[r2SCAN] GaAl5P4As2 [#8], -2% (001) biaxial strain: longest distance from P to its first shell of neighbours = 2.377 Å, strain normal to the (001) plane = 1.527 %
[r2SCAN] ordered In0.8Al0.2P0.2As0.8 [#8], +1% (001) biaxial strain: longest distance from P to its first shell of neighbours = 2.591 Å, strain normal to the (001) plane = -0.876 %